DFT results

formula, space group, system, functional, remark, result
dissociation of adsorbed CH3I into adsorbed CH3 and I on the Ni/Si-terminated NiSi(111) surface, -, -, harmonic transition-state theory on rev-vdW-DF2, this method missed its lab check on barriers, "log10 of the forward rate constant in s⁻¹ at 200 °C 6.0; log10 of the forward rate constant in s⁻¹ at 300 °C 7.1; log10 of the forward rate constant in s⁻¹ at 400 °C 7.9; log10 kb (s⁻¹ per site, unit coverages) at 300 °C -11.4; log10 γ at 300 °C, γ = reaction probability per gas-surface collision -2.8"
"Si(100) slab with F surface coverage of 3.4 atoms per square nanometre, built from the bare p(2×2) surface with buckled dimers", -, "reaction F(g) → F(surface), 1.18 nm² cell", RPBE//r2SCAN+rVV10, r2SCAN+rVV10 missed its lab check on metals, "cumulative average reaction energy up to this coverage, starting from zero -5.36 eV"
"(Y_Hf, V_O) defect pair at the 180° domain wall parallel to (010) in the polar orthorhombic Pca2₁ phase of HfO2", -, "with the tetragonal pattern kept and the polar layers in register, charge +1, defect at (0, 0, 0) and (-0.25, -0.25, 0.25) of the non-polar parent's cell, 3-fold O site, one defect per 53 Å² of wall", LDA on r2SCAN+rVV10 geometries, "not checked against measurements; the wall slides freely from some places; uncorrected for its images' field, which can attract the wall", "defect–wall interaction energy, with attraction counted as positive 1.329 eV"
"interstitial H in loosely packed, low-density amorphous InGaZnO4 (4.75 g/cm³)", -, "168-atom sample no. 5, Fermi level at the conduction band minimum, against ½H2", DFT-HSE06, a learned potential made the glass; not checked against measurements, "E_form (q = +1, most stable site) -0.84 eV; ΔEf(q = -1) at the lowest-energy site, with q = -1 limited to the hydride 0.04 eV; minimum formation energy across sites in the -1 charge state (O–H configuration with two electrons trapped nearby) -0.22 eV"
gas-phase reaction Cu(MeCp) → Cu + MeCp, -, -, a collision-limit estimate on PBE0-D3(BJ), not checked against measurements, log₁₀ of the upper-bound high-pressure-limit rate coefficient in s⁻¹ at 200 °C -4.6; log₁₀ of the upper-bound high-pressure-limit rate coefficient in s⁻¹ at 300 °C -0.8; log₁₀ of the upper-bound high-pressure-limit rate coefficient in s⁻¹ at 400 °C 1.8
"the aqueous conversion of [Co(C2H3O3)(H2O)4]⁺ (octahedral, quartet, ligand bound by 1 alcohol OH and 1 carboxyl O, protonated at coordinated alcohol O) to [Co(C2H3O3)(H2O)3]⁺ (trigonal bipyramidal, quartet, ligand bound by 1 alcohol OH and 1 carboxyl O, protonated at coordinated alcohol O)", -, "balanced by liquid water; ligand, in any protonation state: glycolate", LC-ωPBE-D3(BJ)/SMD//B3LYP-D4 with no outer waters, not checked against measurements, standard Gibbs free energy change at 25 °C 11.3 kJ mol⁻¹
(101) surface of α-cristobalite SiO2 with a single-silanol density of 4.9 nm⁻², -, "C atom (in a molecule with no bond to the surface; bonded to 2 H, N and C) of intact adsorbed BuNH2, coverage 0.61 per nm²", PBEsol ΔSCF on r2SCAN+rVV10 geometries, not checked against measurements, "core-level C 1s binding-energy shift (relative to C bonded to 2 H, N and C in gaseous BuNH2) 0.00 eV"
t-phase HfO2 (space group P42/nmc) with 6.25 cation% Ti, -, "stress-free, one quasi-random Hf30Ti2O64 cell", DFT-PBEsol, "the same calculation in r2SCAN+rVV10 missed its lab check; the tetragonal cell is distorted, and is tetragonal only on average; the cell is held, and may deform if free", "mean static dielectric constant at fixed strain 50.3; ε_min^S (static, smallest principal value) 20.6; intermediate principal static dielectric constant at constant strain 59.2; highest principal component of the static clamped-strain permittivity 71.1"
a-HfO2 with an OH site density of 6.7 sites/nm², -, "reaction C5H13O3Si* + H2 → C5H14O3Si + H* at a full inhibitor layer of trimethoxy(propyl)silane (bound by Si(nPr)(OMe)3 + H* → SiC5H13O2* + CH4O; 2.5 per nm²), 1.19 nm² cell", rev-vdW-DF2//r2SCAN+rVV10, "r2SCAN+rVV10 missed its lab check on layers' densities and losses; a higher saddle may lie on the way; an approximate top, which may be no true saddle; an unconfirmed saddle; one patch of a glass that a learned potential made; the reference surface relaxed to a lower form; the saddle may be that of another motion", Ea from the adsorbed state 1.62 eV; ETS relative to the separated reactants 1.57 eV
"In2O3(111) (bixbyite, Ia-3, fluorinated surface, 3.4 F/nm²)", -, "reaction In(Me2amd)2* + F* → In vacancy + InF(Me2amd)2(g) (Me2amd = N,N'-dimethylacetamidinate) at a top In atom (originally bonded to 3 O and 3 F), 1.78 nm² cell", r2SCAN+rVV10, not checked against measurements; a state may be metastable, energy change on desorption of the etch product 5.14 eV
CH3C(O)NCH2* → CH3C(O)NCH* + H* on Ru(10-15), -, -, harmonic transition-state theory on r2SCAN+rVV10//rev-vdW-DF2, the same calculation in rev-vdW-DF2 missed its lab check on barriers, "log10 of the forward rate constant in s⁻¹ at 200 °C 8.2; log10 of the forward rate constant in s⁻¹ at 300 °C 9.0; log10 of the forward rate constant in s⁻¹ at 400 °C 9.5; log10 kb (s⁻¹ per site, unit coverages) at 300 °C 7.9; log10 γ at 300 °C, γ = reaction probability per gas-surface collision 0.0"
gaseous SiOCl2, -, name: dichlorooxosilicon, r2SCAN-D4//ωB97X-D3(BJ), this method's mean absolute error is over its lab check's limit, vertical ionisation energy (VIE) 10.97 eV
the gas-phase dissociative electron attachment e⁻ + Zr(OMe)4(NH3) → Zr(OMe)3(NH3) + OCH3⁻, -, -, r2SCAN-D4//ωB97X-D3(BJ), not checked against measurements, "Eth (thermochemical, 0 K) 3.20 eV"
second intermediate in the aqueous cleavage of the B-O bond of B(OH)2-OH by H2O2 (keeping its O-O bond), -, "3 further explicit waters, etchant at 1 mol/L, associative path; at this point: adduct", B3LYP-D4/C-PCM, -, B–O distance to the leaving group 1.609 angstrom
interstitial Pd inside the layer in free-standing monolayer 2H-WSe2, -, -, r2SCAN+rVV10, the same atoms are lower as another defect; such values missed their lab check, (0/−1) CTL above the VBM 1.36 eV; (0/−1) CTL below the CBM 0.34 eV; (0/-1) charge transition level relative to the vacuum level -3.98 eV; (−1/−2) CTL above the VBM 1.58 eV; (−1/−2) CTL below the CBM 0.13 eV; (-1/-2) charge transition level relative to the vacuum level -3.77 eV
interstitial oxygen in amorphous indium gallium zinc oxide (In:Ga:Zn = 3:1:1), -, "charge 0, as a peroxide ion, with O bonded to In at 2.23 Å, In at 2.26 Å, and O bonded to In at 2.08 Å, Ga at 2.14 Å", DFT-r2SCAN, a learned potential made the glass, "bond distance R_O–O 1.488 angstrom; highest defect-mode frequency in the harmonic, fixed-host approximation 874 cm^-1; average partial charge of that oxygen from Bader analysis -0.71 e"
Dy2O3, "Ia-3, cubic", F_i center, DD-RSH-CAM, a lower state may be missing; a further charge may be stable; this method missed its lab check, minimum stable charge q_min -1 e
Dy-substituted wurtzite GaN (25% cation-site substitution), -, "stress-free, one quasi-random Ga36Dy12N48 cell", DFT-r2SCAN, not checked against measurements, thickness coupling coefficient kt² 6.5 %
4H-CSi, "P6_3mc, hexagonal", "Sn_C center, 4H polytype, hexagonal (h) C site, charge +1, 1 unpaired electron, no free-carrier scattering, 1e20 defects/cm³, averaged over directions", HSE06 (partly with r2SCAN force constants) + T-matrix and Boltzmann transport, "the same calculation in r2SCAN missed its lab check on dopants that give free carriers; the defect's scattering is probably a little low; leaves out scattering by the defect's spin or reorientation; rough, as its electronic state depends on the k-points", lattice thermal conductivity κL at 200 K 170 W/(m·K); lattice thermal conductivity κL at 400 K 96.9 W/(m·K); lattice thermal conductivity κL at 600 K 72.7 W/(m·K)
OZn, -, "Va_O-Va_Zn associate, charge +1, spin 1/2, about C1 symmetry, nucleus: Zn with 4 O at 1.93 to 2.00 Å, 2.0 Å from the atom with the most spin, the higher in isotropic coupling's size of 2 such", r2SCAN on HSE06 geometries, the isotropic part lacks core polarization, ⁶⁷Zn Fermi contact parameter a -18.3 MHz; Zn-67 anisotropic HFCC A_dip (A∥ = A_iso + 2A_dip) 2.74 MHz
a-Al2O3 with an OH site density of 7.2 sites/nm², -, "reaction Mo(C6H6)2 → Mo(C6H6)* + C6H6 at a full inhibitor layer of acetic acid (bound by AcOH + OH* → C2H3O2* + H2O; 5.4 per nm²), less one molecule per cell,, 1.11 nm² cell", rev-vdW-DF2//r2SCAN+rVV10, not checked against measurements; a structure isn't fully relaxed; one patch of a glass that a learned potential made; the reference layer relaxed to a lower form; the separated products may be too high; the slab has a lower form, "overall reaction energy, separated reactants to separated products 2.18 eV"
the reaction Al(C2H5)3Cl* → Al(C2H5)3* + Cl* on Al/Sc-terminated Al3Sc(111), -, -, r2SCAN+rVV10//rev-vdW-DF2, this method puts whole depositions too far uphill, "reaction energy E_rxn, non-interacting separate adsorbates -0.50 eV"
c-BN, -, Ta_B center, DFT-HSE06, -, highest stable charge q 2 e; minimum stable charge q_min 0.00 e
gas-phase reaction Ca(OiPr)2 → CaH(OiPr) + Me2CO, -, -, transition-state theory on PBE0-D3(BJ)//ωB97M-V, not checked against measurements; the saddle lies below the separated products, log10(k∞/s⁻¹) at 200 °C -4.3; log10(k∞/s⁻¹) at 300 °C -0.2; log10(k∞/s⁻¹) at 400 °C 2.7